First-principles data

[PET-MAD-S 1.6+D3(BJ) (machine-learned potential)] MoS4W in C2/m, two-dimensional crystal, layer count 2: cleavage energy = 0.5 J/m²
[RPBE] Al2O3 (alumina), (0001)-oriented slab, t ≈ 9 Å, outermost Al atoms replaced with Ga: electron affinity = 2.2 eV
[HSE06@PBE] rutile germanium dioxide(100), t_film = 11.1 Å: ionization potential = 9.8 eV
[hybrid DFT (HSE06)] Mg6SiSn2(001) in Immm, t_film = 21.0 Å: computed smallest direct gap = 0.472 eV
[hybrid DFT (HSE06)] C4GeSn3, two-dimensional crystal: computed band gap = 2.2 eV
[PBE+D3(BJ)] S3SeW2 in P3m1, vanadium dopant on a W site (next to 6 S), with 12.5% vanadium: lattice constant a = 3.189 Å, lattice constant c = 12.11 Å, mean distance from the doped site to its 6 nearest neighbours = 2.364 Å, change in volume per atom = -1.018 %
[hybrid DFT (HSE06)] Al3As2P in Cm, neutral missing As atom (site 3 of 4), 36-atom supercell: computed widest gap near the Fermi level = 0.748 eV, computed gap between filled and empty levels = 0.575 eV, net spin moment of the cell = 1 μB, largest spin moment on one atom = 0.061 μB
[DFT (r2SCAN)] AgAlCl6Cs2 in Fm-3m, Sn dopant on an Al site, substituted fraction x = 1/4: substitution energy = 2.7 eV
[DFT-LDA] In5PAs2Sb2 in R3m, (11-20) surface, 6.7 Å film: electron affinity = 4.6 eV
[DFT (PBEsol)] NiSiTi(001) in P4/nmm, t_film = 12.4 Å (remark: doubtful: it includes the strain energy of another functional's geometry): surface energy = 2.0 J/m²
[PET-OMat-S (machine-learned potential)] GeTe4Zr(110) in Cmc21, t_film = 7.7 Å: surface energy = 0.5 J/m²
[r2SCAN+D3(BJ)] α-tin monoxide in P4/nmm, two-dimensional crystal, layer count 3: electron affinity = 3.8 eV [experiment: SnO (P4/nmm): electron affinity = 3.8 eV (printed film about 4 nm thick, UPS)]
[DFT (PBEsol)] ZnS (zinc sulfide) in Cm, Cd dopant on a Zn site (site 5 of 5), substituted fraction x = 1/15: substitution energy = 0.5 eV
[HSEsol] O4SSeTiZr, two-dimensional crystal (remark: doubtful): electron affinity = 4.7 eV
[PBE+D3(BJ)] otavite (cadmium carbonate) in R-3c (remark: doubtful: it includes the strain energy of another functional's geometry): formation energy = -1.4 eV per atom [experiment: formation enthalpy = -750.6 kJ/mol (otavite, 298 K)]
[SevenNet-0 (machine-learned potential)] CdMgO6Zn4 in Cm: formation energy = -1.6 eV per atom
[DFT-LDA] Ga2SSe in R3m, two-dimensional crystal, layer count 4 (remark: doubtful): electron affinity = 4.9 eV
[r2SCAN+rVV10] Bi4Sb2Te9 in C2/m: hole mass (harmonic mean over directions) = 0.181 m_e
[MACE-MPA-0 (machine-learned potential)] NbO4Ti in I-4m2: volume = 13 Å³ per atom
[DFT (PBEsol)] GePdW in P-62m: formation energy = 0.0 eV per atom
[PET-OMat-S (machine-learned potential)] rammelsbergite (NiAs2) in Pnnm, (001) surface, 7.1 Å film: surface energy = 1.0 J/m²
[vdW-DF-C09] HfSeTe in P3m1, two-dimensional crystal, layer count 3 (remark: doubtful): work function = 5.0 eV
[hybrid DFT (HSE06)] GaN3ScY in P3m1: computed widest gap near the Fermi level = 1.879 eV, computed gap between filled and empty levels = 1.879 eV
[WC] Bi2CoHf6 in P-62m: density of states within about 0.4 eV of the Fermi level = 0.731 states/eV per atom